First-principles data

Sr₂NBr (R3̄m) / r2SCAN meta-GGA / calculated Eg: 2.3 eV
α-GeS, hole carriers / r2SCAN + spin-orbit coupling / peak relaxation-time-normalized power factor at 300 K: 12 ×10¹⁰ W/(m K² s) / peak relaxation-time-normalized power factor at 600 K: 36 ×10¹⁰ W/(m K² s) / peak relaxation-time-normalized power factor at 900 K: 60 ×10¹⁰ W/(m K² s)
Cu₃ZnCr₈Se₁₆ (R3m) / r2SCAN meta-GGA (remark: without LO-TO splitting) / highest phonon wavenumber at q = 0 (without LO–TO splitting): 283 cm^-1
InVO₄-I / r2SCAN meta-GGA (remark: has imaginary modes) / min. phonon freq. (imag. as negative): -49 cm^-1 / upper limit of the phonon spectrum: 1054 cm^-1 / frequency of the highest longitudinal optical (LO) mode at the Γ point: 1054 cm^-1
MgTe (R-3m) / r2SCAN and r2SCAN+rVV10 / static dielectric constant ε0: 7; vs observed: MgTe (β, wurtzite, P63mc): static permittivity = 6.1
delafossite CuGaO₂ (R3̄m), hole carriers / HSE06 + spin-orbit coupling / Seebeck coefficient at 300 K and a carrier concentration of 1e+18 cm⁻³: 783 uV/K / Seebeck coefficient at 300 K and a carrier concentration of 1e+19 cm⁻³: 584 uV/K / Seebeck coefficient at 300 K and a carrier concentration of 1e+20 cm⁻³: 386 uV/K / Seebeck coefficient at 300 K and a carrier concentration of 1e+21 cm⁻³: 190 uV/K
SrCuTaS4 (P21/m), holes / HSE06 + spin-orbit coupling / Seebeck coefficient at 300 K and a carrier concentration of 1e+18 cm⁻³: 652 uV/K / Seebeck coefficient at 300 K and a carrier concentration of 1e+19 cm⁻³: 454 uV/K / Seebeck coefficient at 300 K and a carrier concentration of 1e+20 cm⁻³: 262 uV/K / Seebeck coefficient at 300 K and a carrier concentration of 1e+21 cm⁻³: 110 uV/K
ordered ZnSe₀.₈₇₅S₀.₁₂₅ (F4̄3m) / r2SCAN meta-GGA / temperature coefficient of the conduction band edge at 300 K (fixed lattice): -0.16 meV/K / ZPR_c at fixed lattice constants: -30 meV / electron–phonon renormalisation of the conduction band minimum at 300 K with fixed lattice parameters: -66 meV
Ca2PdF6 (Cmce) / r2SCAN meta-GGA (remark: without LO-TO splitting) / highest phonon wavenumber at q = 0 (without LO–TO splitting): 538 cm^-1
ZnIn2SeS3 (P2/m), holes / HSE06 + spin-orbit coupling / peak relaxation-time-normalized power factor at 300 K: 6.1 ×10¹⁰ W/(m K² s) / peak relaxation-time-normalized power factor at 600 K: 18 ×10¹⁰ W/(m K² s) / peak relaxation-time-normalized power factor at 900 K: 28 ×10¹⁰ W/(m K² s)
LaMg3P3 (P63/mmc) / r2SCAN meta-GGA (remark: has imaginary modes; without LO-TO splitting) / highest phonon wavenumber at q = 0 (without LO–TO splitting): 441 cm^-1
NbFeSb (F4̄3m), at 300 kelvin / r2SCAN meta-GGA / phonon frequency below which 50% of the heat is carried: 108 cm^-1 / phonon frequency below which 90% of the heat is carried: 203 cm^-1